Relaxed structures from a DFT study of Ar at the Σ17 (530)[001] symmetric tilt grain boundary in bcc Mo

They can include metastable forms and reference structures, such as a clean host or a free molecule. Learned potentials proposed many of the starting structures, and made any amorphous part.

A slab (1 Ar and 144 Mo atoms), relaxed in r2SCAN with the first 24 atoms held:
145
Lattice="9.4523 0 0 4.7262 9.186 0 0 0 38.2" pbc="T T F"
Mo 6.023 6.921 17.161
Mo 9.173 6.921 17.161
Mo 12.324 6.921 17.161
Mo 4.504 4.785 17.497
Mo 7.655 4.785 17.497
Mo 10.805 4.785 17.497
Mo 2.467 2.535 18.453
Mo 5.617 2.535 18.453
Mo 8.768 2.535 18.453
Mo 0.922 0.34 18.576
Mo 4.073 0.34 18.576
Mo 7.224 0.34 18.576
Mo 3.309 4.919 19.626
Mo 6.46 4.919 19.626
Mo 9.611 4.919 19.626
Mo 4.865 7.111 19.786
Mo 8.016 7.111 19.786
Mo 11.166 7.111 19.786
Mo 2.136 0.156 20.697
Mo 5.287 0.156 20.697
Mo 8.438 0.156 20.697
Mo 3.657 2.296 21.05
Mo 6.808 2.296 21.05
Mo 9.958 2.296 21.05
Mo 4.354 4.058 6.492
Mo 7.504 4.058 6.492
Mo 10.655 4.058 6.492
Mo 2.773 2.1 6.912
Mo 5.924 2.1 6.912
Mo 9.075 2.1 6.912
Mo 5.922 9.107 7.471
Mo 9.073 9.107 7.471
Mo 12.224 9.107 7.471
Mo 4.345 6.978 7.934
Mo 7.496 6.978 7.934
Mo 10.647 6.978 7.934
Mo 2.772 4.778 8.416
Mo 5.923 4.778 8.416
Mo 9.074 4.778 8.416
Mo 4.348 2.585 9.036
Mo 7.499 2.585 9.036
Mo 10.65 2.585 9.036
Mo 2.77 0.432 9.54
Mo 5.92 0.432 9.54
Mo 9.071 0.432 9.54
Mo 5.922 7.447 10.055
Mo 9.073 7.447 10.055
Mo 12.224 7.447 10.055
Mo 4.35 5.301 10.603
Mo 7.501 5.301 10.603
Mo 10.652 5.301 10.603
Mo 2.771 3.144 11.171
Mo 5.921 3.144 11.171
Mo 9.072 3.144 11.171
Mo 1.195 0.974 11.714
Mo 4.346 0.974 11.714
Mo 7.496 0.974 11.714
Mo 4.346 8.009 12.229
Mo 7.497 8.009 12.229
Mo 10.647 8.009 12.229
Mo 5.926 5.856 12.777
Mo 9.076 5.856 12.777
Mo 12.227 5.856 12.777
Mo 4.348 3.685 13.319
Mo 7.499 3.685 13.319
Mo 10.65 3.685 13.319
Mo 2.765 1.529 13.871
Mo 5.916 1.529 13.872
Mo 9.067 1.529 13.871
Mo 5.918 8.548 14.402
Mo 9.069 8.548 14.402
Mo 12.22 8.548 14.402
Mo 4.373 6.406 14.927
Mo 7.523 6.406 14.927
Mo 10.674 6.406 14.927
Mo 2.802 4.208 15.452
Mo 5.952 4.208 15.452
Mo 9.103 4.208 15.452
Mo 1.131 2.083 16.062
Mo 4.282 2.083 16.062
Mo 7.432 2.083 16.062
Mo 7.426 9.075 16.515
Mo 10.577 9.075 16.515
Mo 13.727 9.075 16.515
Mo 5.074 4.442 21.68
Mo 8.225 4.442 21.68
Mo 11.376 4.442 21.68
Mo 3.503 6.64 22.147
Mo 6.654 6.64 22.147
Mo 9.805 6.64 22.147
Mo 5.165 8.767 22.747
Mo 8.316 8.767 22.747
Mo 11.467 8.767 22.747
Mo 2.012 1.774 23.276
Mo 5.163 1.775 23.276
Mo 8.313 1.774 23.276
Mo 3.562 3.918 23.8
Mo 6.712 3.918 23.8
Mo 9.863 3.918 23.8
Mo 5.134 6.085 24.33
Mo 8.285 6.085 24.33
Mo 11.436 6.085 24.33
Mo 6.717 8.241 24.885
Mo 9.868 8.241 24.885
Mo 13.019 8.241 24.885
Mo 3.567 1.226 25.427
Mo 6.719 1.226 25.427
Mo 9.869 1.226 25.427
Mo 1.988 3.38 25.973
Mo 5.139 3.38 25.973
Mo 8.29 3.379 25.974
Mo 3.563 5.53 26.489
Mo 6.714 5.53 26.489
Mo 9.865 5.53 26.489
Mo 5.139 7.7 27.032
Mo 8.289 7.7 27.032
Mo 11.44 7.7 27.032
Mo 1.992 0.671 27.6
Mo 5.144 0.671 27.6
Mo 8.294 0.671 27.603
Mo 3.564 2.817 28.148
Mo 6.715 2.817 28.148
Mo 9.866 2.817 28.148
Mo 5.138 4.989 28.663
Mo 8.289 4.99 28.663
Mo 11.44 4.99 28.663
Mo 6.716 7.142 29.165
Mo 9.869 7.142 29.165
Mo 13.019 7.143 29.166
Mo 0.412 0.147 29.793
Mo 3.565 0.148 29.785
Mo 6.718 0.147 29.792
Mo 1.988 2.348 30.268
Mo 5.137 2.348 30.269
Mo 8.289 2.354 30.266
Mo 3.565 4.478 30.731
Mo 6.715 4.475 30.731
Mo 9.867 4.475 30.732
Mo 5.138 6.658 31.294
Mo 8.292 6.652 31.29
Mo 11.447 6.658 31.295
Mo 6.728 8.613 31.706
Mo 9.867 8.611 31.706
Mo 13.024 8.601 31.74
Ar 8.302 0.673 34.373

A slab (1 Ar and 144 Mo atoms), relaxed in r2SCAN with the first 24 atoms held:
145
Lattice="9.4523 0 0 4.7262 9.186 0 0 0 38.2" pbc="T T F"
Mo 6.023 6.921 17.161
Mo 9.173 6.921 17.161
Mo 12.324 6.921 17.161
Mo 4.504 4.785 17.497
Mo 7.655 4.785 17.497
Mo 10.805 4.785 17.497
Mo 2.467 2.535 18.453
Mo 5.617 2.535 18.453
Mo 8.768 2.535 18.453
Mo 0.922 0.34 18.576
Mo 4.073 0.34 18.576
Mo 7.224 0.34 18.576
Mo 3.309 4.919 19.626
Mo 6.46 4.919 19.626
Mo 9.611 4.919 19.626
Mo 4.865 7.111 19.786
Mo 8.016 7.111 19.786
Mo 11.166 7.111 19.786
Mo 2.136 0.156 20.697
Mo 5.287 0.156 20.697
Mo 8.438 0.156 20.697
Mo 3.657 2.296 21.05
Mo 6.808 2.296 21.05
Mo 9.958 2.296 21.05
Mo 4.354 4.058 6.493
Mo 7.504 4.057 6.493
Mo 10.655 4.057 6.493
Mo 2.773 2.1 6.912
Mo 5.924 2.1 6.912
Mo 9.075 2.1 6.912
Mo 5.922 9.107 7.471
Mo 9.073 9.107 7.471
Mo 12.224 9.107 7.471
Mo 4.345 6.978 7.934
Mo 7.496 6.978 7.934
Mo 10.647 6.978 7.934
Mo 2.772 4.778 8.416
Mo 5.923 4.778 8.416
Mo 9.074 4.778 8.416
Mo 4.348 2.585 9.036
Mo 7.499 2.585 9.036
Mo 10.65 2.585 9.036
Mo 2.77 0.432 9.54
Mo 5.92 0.432 9.54
Mo 9.071 0.432 9.54
Mo 5.922 7.447 10.055
Mo 9.073 7.447 10.055
Mo 12.224 7.447 10.055
Mo 4.35 5.301 10.603
Mo 7.501 5.301 10.603
Mo 10.652 5.301 10.603
Mo 2.771 3.144 11.171
Mo 5.921 3.144 11.171
Mo 9.072 3.144 11.171
Mo 1.195 0.974 11.714
Mo 4.346 0.974 11.714
Mo 7.496 0.974 11.714
Mo 4.346 8.009 12.229
Mo 7.497 8.009 12.229
Mo 10.647 8.009 12.229
Mo 5.926 5.856 12.777
Mo 9.076 5.856 12.777
Mo 12.227 5.856 12.777
Mo 4.348 3.685 13.319
Mo 7.499 3.685 13.319
Mo 10.65 3.685 13.319
Mo 2.765 1.529 13.872
Mo 5.916 1.529 13.872
Mo 9.067 1.529 13.872
Mo 5.918 8.548 14.402
Mo 9.069 8.548 14.402
Mo 12.22 8.548 14.402
Mo 4.372 6.406 14.927
Mo 7.523 6.406 14.927
Mo 10.674 6.406 14.927
Mo 2.802 4.208 15.452
Mo 5.952 4.208 15.452
Mo 9.103 4.208 15.452
Mo 1.131 2.083 16.062
Mo 4.282 2.083 16.062
Mo 7.432 2.083 16.062
Mo 7.426 9.075 16.515
Mo 10.577 9.075 16.515
Mo 13.727 9.075 16.515
Mo 5.074 4.442 21.68
Mo 8.225 4.442 21.68
Mo 11.376 4.442 21.681
Mo 3.503 6.64 22.147
Mo 6.654 6.64 22.147
Mo 9.805 6.64 22.147
Mo 5.165 8.767 22.747
Mo 8.316 8.767 22.747
Mo 11.467 8.767 22.747
Mo 2.012 1.775 23.276
Mo 5.162 1.775 23.276
Mo 8.313 1.775 23.276
Mo 3.561 3.919 23.8
Mo 6.712 3.918 23.8
Mo 9.863 3.918 23.8
Mo 5.134 6.085 24.33
Mo 8.285 6.085 24.33
Mo 11.436 6.085 24.33
Mo 6.717 8.241 24.885
Mo 9.868 8.241 24.885
Mo 13.019 8.241 24.885
Mo 3.567 1.226 25.427
Mo 6.718 1.226 25.427
Mo 9.869 1.226 25.427
Mo 1.988 3.38 25.973
Mo 5.139 3.38 25.973
Mo 8.29 3.38 25.974
Mo 3.563 5.53 26.489
Mo 6.714 5.53 26.489
Mo 9.865 5.53 26.489
Mo 5.138 7.701 27.032
Mo 8.289 7.7 27.032
Mo 11.44 7.7 27.032
Mo 1.992 0.672 27.6
Mo 5.143 0.672 27.6
Mo 8.294 0.671 27.603
Mo 3.564 2.817 28.148
Mo 6.715 2.817 28.148
Mo 9.865 2.817 28.148
Mo 5.138 4.99 28.663
Mo 8.289 4.99 28.662
Mo 11.44 4.99 28.663
Mo 6.716 7.142 29.165
Mo 9.869 7.142 29.165
Mo 13.018 7.143 29.166
Mo 0.412 0.147 29.793
Mo 3.565 0.148 29.784
Mo 6.718 0.147 29.792
Mo 1.987 2.348 30.268
Mo 5.137 2.347 30.268
Mo 8.289 2.354 30.265
Mo 3.564 4.479 30.731
Mo 6.714 4.475 30.731
Mo 9.867 4.475 30.731
Mo 5.138 6.659 31.295
Mo 8.292 6.653 31.29
Mo 11.447 6.658 31.295
Mo 6.727 8.613 31.706
Mo 9.867 8.612 31.706
Mo 13.023 8.602 31.74
Ar 8.296 0.719 34.341

A slab (1 Ar and 143 Mo atoms), relaxed in r2SCAN with the first 24 atoms held:
144
Lattice="9.4523 0 0 4.7262 9.186 0 0 0 38.2" pbc="T T F"
Mo 6.023 6.921 17.161
Mo 9.173 6.921 17.161
Mo 12.324 6.921 17.161
Mo 4.504 4.785 17.497
Mo 7.655 4.785 17.497
Mo 10.805 4.785 17.497
Mo 2.467 2.535 18.453
Mo 5.617 2.535 18.453
Mo 8.768 2.535 18.453
Mo 0.922 0.34 18.576
Mo 4.073 0.34 18.576
Mo 7.224 0.34 18.576
Mo 3.309 4.919 19.626
Mo 6.46 4.919 19.626
Mo 9.611 4.919 19.626
Mo 4.865 7.111 19.786
Mo 8.016 7.111 19.786
Mo 11.166 7.111 19.786
Mo 2.136 0.156 20.697
Mo 5.287 0.156 20.697
Mo 8.438 0.156 20.697
Mo 3.657 2.296 21.05
Mo 6.808 2.296 21.05
Mo 9.958 2.296 21.05
Mo 4.354 4.057 6.492
Mo 7.504 4.058 6.492
Mo 10.655 4.058 6.492
Mo 2.773 2.1 6.912
Mo 5.924 2.1 6.912
Mo 9.075 2.1 6.912
Mo 5.922 9.107 7.471
Mo 9.073 9.107 7.471
Mo 12.224 9.107 7.471
Mo 4.345 6.978 7.935
Mo 7.496 6.978 7.934
Mo 10.647 6.979 7.934
Mo 2.772 4.778 8.416
Mo 5.923 4.778 8.416
Mo 9.074 4.778 8.416
Mo 4.348 2.586 9.036
Mo 7.499 2.586 9.036
Mo 10.65 2.586 9.037
Mo 2.77 0.433 9.54
Mo 5.921 0.433 9.54
Mo 9.071 0.433 9.54
Mo 5.922 7.447 10.055
Mo 9.073 7.447 10.055
Mo 12.224 7.447 10.055
Mo 4.35 5.301 10.603
Mo 7.501 5.301 10.603
Mo 10.652 5.301 10.603
Mo 2.771 3.144 11.171
Mo 5.922 3.144 11.171
Mo 9.072 3.144 11.171
Mo 1.195 0.974 11.714
Mo 4.346 0.974 11.714
Mo 7.496 0.974 11.714
Mo 4.346 8.009 12.229
Mo 7.497 8.009 12.23
Mo 10.647 8.009 12.23
Mo 5.926 5.856 12.777
Mo 9.076 5.856 12.777
Mo 12.227 5.856 12.777
Mo 4.348 3.685 13.319
Mo 7.499 3.685 13.319
Mo 10.65 3.685 13.319
Mo 2.766 1.529 13.872
Mo 5.916 1.529 13.872
Mo 9.067 1.529 13.872
Mo 5.919 8.549 14.403
Mo 9.069 8.548 14.402
Mo 12.22 8.548 14.403
Mo 4.373 6.406 14.927
Mo 7.523 6.406 14.927
Mo 10.674 6.406 14.927
Mo 2.802 4.208 15.452
Mo 5.952 4.208 15.452
Mo 9.103 4.208 15.453
Mo 1.131 2.083 16.062
Mo 4.281 2.083 16.061
Mo 7.433 2.083 16.062
Mo 7.426 9.075 16.515
Mo 10.577 9.074 16.516
Mo 13.727 9.074 16.516
Mo 5.074 4.445 21.682
Mo 8.224 4.444 21.679
Mo 11.375 4.445 21.683
Mo 3.505 6.639 22.143
Mo 6.655 6.64 22.152
Mo 9.807 6.641 22.152
Mo 5.165 8.766 22.748
Mo 8.316 8.77 22.748
Mo 11.468 8.766 22.748
Mo 2.011 1.773 23.276
Mo 5.161 1.774 23.275
Mo 8.312 1.778 23.275
Mo 3.561 3.918 23.8
Mo 6.712 3.917 23.798
Mo 9.862 3.916 23.799
Mo 5.132 6.088 24.337
Mo 8.284 6.087 24.328
Mo 11.435 6.088 24.336
Mo 6.717 8.239 24.894
Mo 9.865 8.241 24.895
Mo 13.016 8.238 24.874
Mo 3.566 1.225 25.43
Mo 6.718 1.221 25.427
Mo 9.865 1.218 25.428
Mo 1.986 3.375 25.97
Mo 5.138 3.375 25.97
Mo 8.288 3.388 25.97
Mo 3.562 5.533 26.491
Mo 6.713 5.533 26.485
Mo 9.863 5.532 26.483
Mo 5.146 7.696 27.042
Mo 8.288 7.695 27.038
Mo 11.433 7.698 27.041
Mo 1.998 0.678 27.603
Mo 5.14 0.679 27.609
Mo 8.294 0.67 27.561
Mo 6.719 2.822 28.13
Mo 9.862 2.821 28.132
Mo 3.563 2.818 28.16
Mo 5.142 4.973 28.655
Mo 8.288 5.005 28.662
Mo 11.431 4.974 28.656
Mo 6.725 7.136 29.186
Mo 9.855 7.137 29.189
Mo 13.013 7.133 29.183
Mo 3.573 0.086 29.778
Mo 0.414 0.17 29.788
Mo 6.722 0.178 29.794
Mo 1.977 2.382 30.3
Mo 5.156 2.391 30.302
Mo 8.291 2.398 30.261
Mo 6.693 4.433 30.709
Mo 9.894 4.431 30.707
Mo 3.564 4.454 30.756
Mo 5.116 6.649 31.207
Mo 11.453 6.664 31.209
Mo 6.635 8.664 31.599
Mo 9.953 8.682 31.625
Mo 13.027 8.733 31.682
Ar 4.941 0.421 34.485

A slab (1 Ar and 143 Mo atoms), relaxed in r2SCAN with the first 24 atoms held:
144
Lattice="9.4523 0 0 4.7262 9.186 0 0 0 38.2" pbc="T T F"
Mo 6.023 6.921 17.161
Mo 9.173 6.921 17.161
Mo 12.324 6.921 17.161
Mo 4.504 4.785 17.497
Mo 7.655 4.785 17.497
Mo 10.805 4.785 17.497
Mo 2.467 2.535 18.453
Mo 5.617 2.535 18.453
Mo 8.768 2.535 18.453
Mo 0.922 0.34 18.576
Mo 4.073 0.34 18.576
Mo 7.224 0.34 18.576
Mo 3.309 4.919 19.626
Mo 6.46 4.919 19.626
Mo 9.611 4.919 19.626
Mo 4.865 7.111 19.786
Mo 8.016 7.111 19.786
Mo 11.166 7.111 19.786
Mo 2.136 0.156 20.697
Mo 5.287 0.156 20.697
Mo 8.438 0.156 20.697
Mo 3.657 2.296 21.05
Mo 6.808 2.296 21.05
Mo 9.958 2.296 21.05
Ar 7.507 5.315 3.835
Mo 7.505 4.045 6.463
Mo 4.348 4.054 6.496
Mo 10.661 4.056 6.497
Mo 2.774 2.096 6.913
Mo 5.928 2.102 6.908
Mo 9.071 2.102 6.909
Mo 5.921 9.104 7.472
Mo 9.074 9.105 7.472
Mo 12.224 9.108 7.473
Mo 4.345 6.977 7.934
Mo 7.496 6.984 7.937
Mo 10.647 6.978 7.935
Mo 2.772 4.778 8.419
Mo 5.925 4.777 8.411
Mo 9.072 4.777 8.411
Mo 4.35 2.586 9.038
Mo 7.499 2.587 9.037
Mo 10.649 2.586 9.038
Mo 2.77 0.433 9.541
Mo 5.921 0.433 9.54
Mo 9.071 0.433 9.541
Mo 5.922 7.447 10.055
Mo 9.073 7.447 10.055
Mo 12.224 7.447 10.056
Mo 4.351 5.301 10.603
Mo 7.501 5.301 10.6
Mo 10.652 5.301 10.603
Mo 2.771 3.144 11.171
Mo 5.922 3.144 11.171
Mo 9.073 3.145 11.171
Mo 1.195 0.974 11.715
Mo 4.346 0.974 11.714
Mo 7.496 0.974 11.715
Mo 4.346 8.009 12.23
Mo 7.497 8.009 12.229
Mo 10.648 8.009 12.23
Mo 5.926 5.856 12.776
Mo 9.076 5.856 12.776
Mo 12.227 5.856 12.777
Mo 4.349 3.685 13.319
Mo 7.499 3.685 13.319
Mo 10.65 3.685 13.319
Mo 2.766 1.529 13.871
Mo 5.916 1.529 13.872
Mo 9.067 1.529 13.872
Mo 5.919 8.548 14.403
Mo 9.069 8.548 14.402
Mo 12.22 8.548 14.403
Mo 4.373 6.406 14.927
Mo 7.523 6.406 14.927
Mo 10.674 6.406 14.927
Mo 2.802 4.208 15.452
Mo 5.953 4.208 15.452
Mo 9.103 4.208 15.452
Mo 1.131 2.083 16.062
Mo 4.282 2.083 16.061
Mo 7.433 2.083 16.062
Mo 7.426 9.075 16.515
Mo 10.577 9.074 16.516
Mo 13.727 9.074 16.516
Mo 5.073 4.445 21.682
Mo 8.224 4.444 21.679
Mo 11.375 4.445 21.682
Mo 3.505 6.639 22.143
Mo 6.655 6.64 22.152
Mo 9.807 6.641 22.152
Mo 5.165 8.766 22.748
Mo 8.316 8.77 22.748
Mo 11.468 8.766 22.748
Mo 2.011 1.773 23.276
Mo 5.161 1.774 23.274
Mo 8.312 1.778 23.275
Mo 3.561 3.918 23.8
Mo 6.712 3.917 23.799
Mo 9.862 3.916 23.799
Mo 5.133 6.088 24.337
Mo 8.284 6.087 24.328
Mo 11.435 6.088 24.336
Mo 6.717 8.239 24.894
Mo 9.865 8.241 24.895
Mo 13.016 8.238 24.873
Mo 3.566 1.225 25.43
Mo 6.718 1.221 25.426
Mo 9.865 1.219 25.427
Mo 1.986 3.375 25.971
Mo 5.138 3.375 25.97
Mo 8.288 3.389 25.971
Mo 3.562 5.533 26.492
Mo 6.713 5.534 26.486
Mo 9.863 5.533 26.484
Mo 5.146 7.696 27.042
Mo 8.288 7.694 27.04
Mo 11.433 7.697 27.041
Mo 1.997 0.679 27.603
Mo 5.14 0.68 27.606
Mo 8.294 0.669 27.56
Mo 6.72 2.823 28.13
Mo 9.861 2.822 28.132
Mo 3.564 2.819 28.159
Mo 5.143 4.972 28.656
Mo 8.288 5.005 28.665
Mo 11.432 4.972 28.656
Mo 6.724 7.137 29.19
Mo 9.859 7.137 29.191
Mo 13.015 7.132 29.185
Mo 3.567 0.087 29.775
Mo 0.41 0.171 29.787
Mo 6.721 0.177 29.788
Mo 1.978 2.382 30.301
Mo 5.155 2.386 30.304
Mo 8.291 2.397 30.259
Mo 6.692 4.432 30.71
Mo 9.895 4.43 30.709
Mo 3.564 4.455 30.756
Mo 5.12 6.653 31.208
Mo 11.458 6.659 31.207
Mo 6.626 8.687 31.607
Mo 9.949 8.696 31.607
Mo 13.02 8.731 31.684

A slab (144 Mo atoms), relaxed in r2SCAN with the first 24 atoms held:
144
Lattice="9.4523 0 0 4.7262 9.186 0 0 0 38.2" pbc="T T F"
Mo 6.023 6.921 17.161
Mo 9.173 6.921 17.161
Mo 12.324 6.921 17.161
Mo 4.504 4.785 17.497
Mo 7.655 4.785 17.497
Mo 10.805 4.785 17.497
Mo 2.467 2.535 18.453
Mo 5.617 2.535 18.453
Mo 8.768 2.535 18.453
Mo 0.922 0.34 18.576
Mo 4.073 0.34 18.576
Mo 7.224 0.34 18.576
Mo 3.309 4.919 19.626
Mo 6.46 4.919 19.626
Mo 9.611 4.919 19.626
Mo 4.865 7.111 19.786
Mo 8.016 7.111 19.786
Mo 11.166 7.111 19.786
Mo 2.136 0.156 20.697
Mo 5.287 0.156 20.697
Mo 8.438 0.156 20.697
Mo 3.657 2.296 21.05
Mo 6.808 2.296 21.05
Mo 9.958 2.296 21.05
Mo 9.065 6.259 6.002
Mo 4.337 4.025 6.469
Mo 7.532 4.215 6.471
Mo 10.607 4.209 6.463
Mo 2.78 2.093 6.896
Mo 5.893 2.084 6.902
Mo 9.068 2.131 6.912
Mo 9.065 9.181 7.397
Mo 5.928 9.111 7.458
Mo 12.196 9.113 7.456
Mo 7.5 6.925 7.86
Mo 10.622 6.918 7.871
Mo 4.338 6.992 7.979
Mo 2.771 4.773 8.438
Mo 5.908 4.775 8.436
Mo 9.065 4.741 8.498
Mo 4.339 2.572 9.035
Mo 7.482 2.595 9.015
Mo 10.647 2.598 9.011
Mo 2.753 0.418 9.52
Mo 5.917 0.418 9.521
Mo 9.06 0.444 9.519
Mo 9.064 7.455 10.042
Mo 5.903 7.447 10.066
Mo 12.228 7.45 10.065
Mo 4.343 5.286 10.62
Mo 7.481 5.304 10.616
Mo 10.653 5.302 10.618
Mo 2.763 3.135 11.165
Mo 5.913 3.135 11.165
Mo 9.065 3.133 11.181
Mo 1.186 0.976 11.7
Mo 4.338 0.965 11.708
Mo 7.488 0.975 11.705
Mo 4.339 8.008 12.215
Mo 7.489 8.01 12.233
Mo 10.644 8.011 12.233
Mo 5.918 5.849 12.784
Mo 9.071 5.857 12.776
Mo 12.223 5.851 12.782
Mo 4.343 3.678 13.32
Mo 7.493 3.682 13.321
Mo 10.645 3.68 13.321
Mo 2.762 1.526 13.868
Mo 5.911 1.526 13.868
Mo 9.063 1.52 13.869
Mo 5.917 8.549 14.401
Mo 9.065 8.546 14.401
Mo 12.214 8.548 14.403
Mo 4.369 6.407 14.92
Mo 7.522 6.404 14.928
Mo 10.67 6.404 14.927
Mo 2.8 4.204 15.456
Mo 5.951 4.203 15.458
Mo 9.101 4.205 15.451
Mo 1.13 2.083 16.064
Mo 4.281 2.082 16.06
Mo 7.432 2.084 16.064
Mo 7.423 9.075 16.512
Mo 10.575 9.075 16.514
Mo 13.725 9.073 16.517
Mo 5.073 4.445 21.683
Mo 8.224 4.444 21.679
Mo 11.375 4.445 21.682
Mo 3.505 6.639 22.143
Mo 6.655 6.64 22.152
Mo 9.807 6.642 22.152
Mo 5.165 8.766 22.748
Mo 8.316 8.769 22.748
Mo 11.468 8.766 22.748
Mo 2.011 1.773 23.276
Mo 5.161 1.774 23.275
Mo 8.312 1.778 23.276
Mo 3.561 3.917 23.8
Mo 6.712 3.917 23.799
Mo 9.861 3.916 23.799
Mo 5.133 6.087 24.337
Mo 8.284 6.087 24.328
Mo 11.435 6.088 24.336
Mo 6.717 8.239 24.894
Mo 9.865 8.241 24.895
Mo 13.016 8.238 24.873
Mo 3.566 1.225 25.43
Mo 6.718 1.221 25.426
Mo 9.865 1.218 25.427
Mo 1.986 3.375 25.971
Mo 5.138 3.375 25.97
Mo 8.288 3.389 25.971
Mo 3.562 5.533 26.492
Mo 6.713 5.534 26.486
Mo 9.863 5.532 26.484
Mo 5.146 7.695 27.042
Mo 8.288 7.694 27.04
Mo 11.433 7.697 27.041
Mo 1.997 0.679 27.603
Mo 5.14 0.68 27.606
Mo 8.294 0.669 27.56
Mo 6.72 2.823 28.13
Mo 9.861 2.822 28.132
Mo 3.564 2.818 28.159
Mo 5.143 4.972 28.656
Mo 8.288 5.005 28.665
Mo 11.432 4.973 28.656
Mo 6.724 7.136 29.19
Mo 9.858 7.137 29.191
Mo 13.015 7.132 29.185
Mo 3.567 0.087 29.775
Mo 0.41 0.171 29.788
Mo 6.721 0.177 29.789
Mo 1.978 2.382 30.301
Mo 5.155 2.386 30.304
Mo 8.291 2.398 30.26
Mo 6.692 4.431 30.71
Mo 9.894 4.429 30.709
Mo 3.564 4.455 30.756
Mo 5.119 6.653 31.208
Mo 11.458 6.659 31.207
Mo 6.628 8.686 31.605
Mo 9.947 8.694 31.605
Mo 13.02 8.727 31.685

A slab (1 Ar and 144 Mo atoms), relaxed in r2SCAN with the first 24 atoms held:
145
Lattice="9.4523 0 0 4.7262 9.186 0 0 0 38.2" pbc="T T F"
Mo 6.023 6.921 17.161
Mo 9.173 6.921 17.161
Mo 12.324 6.921 17.161
Mo 4.504 4.785 17.497
Mo 7.655 4.785 17.497
Mo 10.805 4.785 17.497
Mo 2.467 2.535 18.453
Mo 5.617 2.535 18.453
Mo 8.768 2.535 18.453
Mo 0.922 0.34 18.576
Mo 4.073 0.34 18.576
Mo 7.224 0.34 18.576
Mo 3.309 4.919 19.626
Mo 6.46 4.919 19.626
Mo 9.611 4.919 19.626
Mo 4.865 7.111 19.786
Mo 8.016 7.111 19.786
Mo 11.166 7.111 19.786
Mo 2.136 0.156 20.697
Mo 5.287 0.156 20.697
Mo 8.438 0.156 20.697
Mo 3.657 2.296 21.05
Mo 6.808 2.296 21.05
Mo 9.958 2.296 21.05
Mo 4.354 4.058 6.493
Mo 7.504 4.058 6.492
Mo 10.655 4.058 6.492
Mo 2.773 2.1 6.912
Mo 5.924 2.1 6.912
Mo 9.075 2.1 6.912
Mo 5.922 9.107 7.471
Mo 9.073 9.107 7.471
Mo 12.224 9.107 7.471
Mo 4.345 6.978 7.934
Mo 7.496 6.978 7.934
Mo 10.647 6.978 7.934
Mo 2.772 4.778 8.416
Mo 5.923 4.778 8.416
Mo 9.074 4.778 8.416
Mo 4.348 2.586 9.036
Mo 7.499 2.586 9.036
Mo 10.65 2.586 9.036
Mo 2.77 0.433 9.54
Mo 5.921 0.433 9.54
Mo 9.071 0.433 9.54
Mo 5.922 7.447 10.055
Mo 9.073 7.447 10.055
Mo 12.224 7.447 10.055
Mo 4.35 5.301 10.603
Mo 7.501 5.301 10.603
Mo 10.652 5.301 10.603
Mo 2.771 3.144 11.171
Mo 5.921 3.144 11.171
Mo 9.072 3.144 11.171
Mo 1.195 0.974 11.714
Mo 4.346 0.974 11.714
Mo 7.496 0.974 11.714
Mo 4.346 8.009 12.229
Mo 7.497 8.009 12.229
Mo 10.647 8.009 12.229
Mo 5.926 5.856 12.777
Mo 9.076 5.856 12.776
Mo 12.227 5.856 12.777
Mo 4.348 3.685 13.319
Mo 7.499 3.685 13.319
Mo 10.65 3.685 13.319
Mo 2.765 1.529 13.872
Mo 5.916 1.529 13.872
Mo 9.067 1.529 13.872
Mo 5.918 8.548 14.402
Mo 9.069 8.548 14.402
Mo 12.22 8.548 14.402
Mo 4.373 6.406 14.927
Mo 7.523 6.406 14.927
Mo 10.674 6.406 14.927
Mo 2.802 4.208 15.452
Mo 5.952 4.208 15.452
Mo 9.103 4.208 15.452
Mo 1.131 2.083 16.062
Mo 4.282 2.083 16.062
Mo 7.432 2.083 16.062
Mo 7.426 9.075 16.515
Mo 10.577 9.075 16.515
Mo 13.727 9.075 16.515
Mo 5.074 4.442 21.68
Mo 8.225 4.442 21.68
Mo 11.376 4.442 21.681
Mo 3.503 6.64 22.147
Mo 6.654 6.64 22.147
Mo 9.805 6.64 22.147
Mo 5.165 8.767 22.747
Mo 8.316 8.767 22.747
Mo 11.467 8.767 22.747
Mo 2.012 1.774 23.276
Mo 5.163 1.774 23.276
Mo 8.313 1.774 23.276
Mo 3.562 3.918 23.8
Mo 6.712 3.918 23.8
Mo 9.863 3.918 23.8
Mo 5.134 6.084 24.33
Mo 8.285 6.085 24.33
Mo 11.436 6.084 24.33
Mo 6.717 8.241 24.885
Mo 9.868 8.241 24.885
Mo 13.019 8.241 24.885
Mo 3.567 1.226 25.427
Mo 6.718 1.226 25.427
Mo 9.869 1.226 25.427
Mo 1.988 3.379 25.974
Mo 5.139 3.379 25.973
Mo 8.29 3.38 25.973
Mo 3.563 5.53 26.489
Mo 6.714 5.53 26.489
Mo 9.865 5.53 26.489
Mo 5.138 7.7 27.032
Mo 8.289 7.7 27.032
Mo 11.44 7.699 27.032
Mo 1.992 0.67 27.603
Mo 5.143 0.671 27.6
Mo 8.294 0.671 27.6
Mo 3.564 2.817 28.148
Mo 6.715 2.817 28.148
Mo 9.866 2.817 28.148
Mo 5.138 4.989 28.663
Mo 8.289 4.989 28.663
Mo 11.44 4.989 28.663
Mo 6.717 7.143 29.165
Mo 9.867 7.142 29.165
Mo 13.02 7.142 29.165
Mo 0.416 0.147 29.792
Mo 3.563 0.147 29.793
Mo 6.716 0.148 29.785
Mo 5.138 2.347 30.268
Mo 8.288 2.347 30.269
Mo 1.987 2.354 30.266
Mo 3.565 4.475 30.732
Mo 6.715 4.478 30.731
Mo 9.865 4.475 30.732
Mo 5.145 6.658 31.295
Mo 8.288 6.658 31.294
Mo 11.443 6.652 31.289
Mo 6.722 8.602 31.74
Mo 9.878 8.614 31.706
Mo 13.018 8.612 31.706
Ar 1.997 0.691 34.365
